Calculated properties

At the a dielectric-dependent hybrid + spin-orbit coupling level, the junction between LaScO3 and PbHf0.5Zr0.5O3, coherently strained to (001)-oriented PbHf0.5Zr0.5O3 shows a hole barrier from the first layer into the second of -0.784 eV, a calculated first layer's gap of 6.064 eV and a calculated second layer's gap of 3.490 eV.
According to a dielectric-dependent hybrid + spin-orbit coupling, the junction between KNbO3 and Ca0.5Pb0.5Zr0.5Ti0.5O3, coherently strained to (001)-oriented Ba0.5Pb0.5Hf0.5Ti0.5O3 has a hole barrier from the first layer into the second of -0.908 eV, a calculated first layer's gap of 2.784 eV and a calculated second layer's gap of 3.099 eV.
At the a dielectric-dependent hybrid + spin-orbit coupling level, the junction between Pb0.5Ca0.5HfO3 and SrTiO3, coherently strained to (001)-oriented GdScO3 shows a hole barrier from the first layer into the second of 0.806 eV, a calculated first layer's gap of 4.280 eV and a calculated second layer's gap of 3.403 eV.
According to HSE06 + spin-orbit coupling, In0.25Al0.75As0.125P0.875/In0.0625Al0.9375P0.6875Sb0.3125 on GaAs(001) has a hole barrier from the first layer into the second of -0.647 eV, a calculated first layer's gap of 2.021 eV and a calculated second layer's gap of 1.415 eV.
At the HSE06 + spin-orbit coupling level, the junction between Ge0.96875Si0.03125 and Zn0.3125Cd0.625Mg0.0625S, coherently strained to (110)-oriented GaAs shows a hole barrier from the first layer into the second of 2.066 eV, a calculated first layer's gap of 0.720 eV and a calculated second layer's gap of 2.485 eV.
According to a dielectric-dependent hybrid + spin-orbit coupling, the junction between LaIn0.25Al0.75O3 and SrTi0.75Hf0.25O3, coherently strained to (001)-oriented LaIn0.25Al0.75O3 has a hole barrier from the first layer into the second of 0.011 eV, a calculated first layer's gap of 6.290 eV and a calculated second layer's gap of 3.825 eV.
At the a dielectric-dependent hybrid + spin-orbit coupling level, the junction between AgNbO3 and BiSc0.75Ga0.25O3, coherently strained to (001)-oriented SrTiO3 shows a hole barrier from the first layer into the second of -0.017 eV, a calculated first layer's gap of 2.178 eV and a calculated second layer's gap of 3.510 eV.
According to a dielectric-dependent hybrid + spin-orbit coupling, the junction between PbHfO3 and BiInO3, coherently strained to (001)-oriented PrScO3 has a hole barrier from the first layer into the second of 0.056 eV, a calculated first layer's gap of 3.424 eV and a calculated second layer's gap of 3.528 eV.
At the HSE06 + spin-orbit coupling level, InAs/Cd0.25Mg0.75Se on GaSb(110) shows a hole barrier from the first layer into the second of 1.475 eV, a calculated first layer's gap of 0.253 eV and a calculated second layer's gap of 2.644 eV.
According to a dielectric-dependent hybrid + spin-orbit coupling, the junction between Ca0.5Ba0.5HfO3 and Pb0.5Ca0.5HfO3, coherently strained to (001)-oriented Ca0.5Ba0.5HfO3 has a hole barrier from the first layer into the second of -1.416 eV, a calculated first layer's gap of 6.051 eV and a calculated second layer's gap of 4.402 eV.
At the HSE06 + spin-orbit coupling level, the junction between GaN and In0.0625Al0.3125Ga0.625N, coherently strained to (0001)-oriented GaN (remark: this method failed a lab check: barrier for holes) shows a hole barrier from the first layer into the second of 0.076 eV.
At the a dielectric-dependent hybrid + spin-orbit coupling level, BaSn0.5Ti0.5O3/Y0.5Bi0.5ScO3 on Y0.5Bi0.5ScO3(001) shows a hole barrier from the first layer into the second of -1.418 eV, a calculated first layer's gap of 5.033 eV and a calculated second layer's gap of 4.198 eV.
At the a dielectric-dependent hybrid + spin-orbit coupling level, the junction between LaScO3 and PbTi0.5Hf0.5O3, coherently strained to (001)-oriented PbTi0.5Hf0.5O3 shows a hole barrier from the first layer into the second of -0.939 eV, a calculated first layer's gap of 6.181 eV and a calculated second layer's gap of 3.279 eV.
According to a dielectric-dependent hybrid + spin-orbit coupling, β-Al0.5Ga1.5O3/β-Al1.25In0.5Ga0.25O3 on β-Al0.5Ga1.5O3(010) (remark: this method failed a lab check: barrier for holes) has a hole barrier from the first layer into the second of 0.196 eV.
According to a dielectric-dependent hybrid + spin-orbit coupling, the junction between Pb0.5Sr0.5SnO3 and Ca0.5Sr0.5ZrO3, coherently strained to (001)-oriented Ca0.5Sr0.5ZrO3 has a hole barrier from the first layer into the second of 0.963 eV, a calculated first layer's gap of 3.289 eV and a calculated second layer's gap of 6.002 eV.
According to a dielectric-dependent hybrid + spin-orbit coupling, the junction between BaGe0.25Ti0.75O3 and Ca0.5Ba0.5HfO3, coherently strained to (001)-oriented BaGe0.25Ti0.75O3 has a hole barrier from the first layer into the second of 0.534 eV, a calculated first layer's gap of 3.346 eV and a calculated second layer's gap of 5.885 eV.
According to a dielectric-dependent hybrid + spin-orbit coupling, the junction between LaLu0.5Al0.5O3 and PbTi0.25Hf0.75O3, coherently strained to (001)-oriented LaLu0.5Al0.5O3 has a hole barrier from the first layer into the second of -0.668 eV, a calculated first layer's gap of 6.499 eV and a calculated second layer's gap of 2.974 eV.
At the HSE06 + spin-orbit coupling level, the junction between Ga0.0625Al0.9375N and Ga0.4375Al0.5625N, coherently strained to (0001)-oriented GaN (remark: this method failed a lab check: barrier for holes) shows a hole barrier from the first layer into the second of -0.138 eV.
At the a dielectric-dependent hybrid + spin-orbit coupling level, the junction between β-Ga1.75Al0.25O3 and β-Ga2O3, coherently strained to (−201)-oriented β-Al0.75Ga1.25O3 (remark: this method failed a lab check: barrier for holes) shows a hole barrier from the first layer into the second of -0.034 eV.
At the a dielectric-dependent hybrid + spin-orbit coupling level, β-Al0.75Ga1.25O3/β-Al0.75In0.25GaO3 on β-Al0.75Ga1.25O3(001) (remark: this method failed a lab check: barrier for holes) shows a hole barrier from the first layer into the second of -0.045 eV.
At the a dielectric-dependent hybrid + spin-orbit coupling level, β-In0.25Ga1.75O3/β-AlGaO3 on β-Ga2O3(010) (remark: this method failed a lab check: barrier for holes) shows a hole barrier from the first layer into the second of -0.017 eV.
At the a dielectric-dependent hybrid + spin-orbit coupling level, KNbO3/Sr0.5Pb0.5Hf0.5Sn0.5O3 on KNbO3(001) shows a hole barrier from the first layer into the second of -0.533 eV, a calculated first layer's gap of 2.889 eV and a calculated second layer's gap of 4.164 eV.
At the a dielectric-dependent hybrid + spin-orbit coupling level, the junction between β-Ga1.75In0.25O3 and β-Ga1.25Al0.75O3, coherently strained to (−201)-oriented β-Ga2O3 (remark: this method failed a lab check: barrier for holes) shows a hole barrier from the first layer into the second of 0.243 eV.
At the HSE06 + spin-orbit coupling level, the junction between Ge and Al0.6875Ga0.3125P0.875Sb0.125, coherently strained to (110)-oriented Ge shows a hole barrier from the first layer into the second of 1.045 eV, a calculated first layer's gap of 0.716 eV and a calculated second layer's gap of 1.701 eV.